Q: What does r2SCAN+rVV10 with HSE06 band edges give for Pmmn Cu3Sn(100) on P-421m AgYTe2(100) (remark: this method failed a lab check: a barrier's change between two metals on one substrate)?
A: The Schottky barrier Φn is 0.95 eV and the Schottky barrier Φp is 0.49 eV.

Q: What does r2SCAN with HSE06 band edges give for ZrNi on top of 6H-SiC(000-1) (remark: this method failed its lab check)?
A: The Schottky barrier Φn is 1.74 eV and the Schottky barrier Φp is 1.17 eV.

Task: estimate the r2SCAN+rVV10 with HSE06 band edges result for the P6/mmm YB2(10-10)/Pnma Sr2Sn(001) interface (remark: this method failed a lab check: a barrier's change between two metals on one substrate).
Answer: Schottky barrier Φn 0.59 eV and Schottky barrier Φp -0.07 eV

Task: estimate the r2SCAN with HSE06 band edges result for Ti5Ge3 on CdSe(0001) (remark: this method failed a lab check: a barrier's change between two contacts on one III–V crystal; this method failed a lab check: a barrier's change between two nitrides or other such compounds on Si or Ge).
Answer: Schottky barrier Φn -0.69 eV and Schottky barrier Φp 2.11 eV

Q: What does r2SCAN+rVV10 with HSE06 band edges give for the P-3m1 Ni2In3(01-11)/Pm-3m SrTiO3(110) interface (remark: this method failed a lab check: a barrier's change between two metals on one substrate)?
A: The Schottky barrier Φn is 0.15 eV and the Schottky barrier Φp is 3.18 eV.

Task: estimate the r2SCAN+rVV10 with HSE06 band edges result for Pnma Ni3B(010) on P63mc BeO(10-10) (remark: this method failed a lab check: a barrier's change between two metals on one substrate).
Answer: Schottky barrier Φn 4.81 eV and Schottky barrier Φp 4.78 eV

Q: What does r2SCAN with HSE06 band edges give for MgAu on 3C-SiC(110) (remark: this method failed its lab check)?
A: The Schottky barrier Φn is 0.99 eV and the Schottky barrier Φp is 1.23 eV.

Q: What does r2SCAN+rVV10 with HSE06 band edges give for P4/mmm MnPt(110) on P31c Si3N4(10-10) (remark: this method failed a lab check: a barrier's change between two metals on one substrate)?
A: The Schottky barrier Φn is 4.10 eV and the Schottky barrier Φp is 2.05 eV.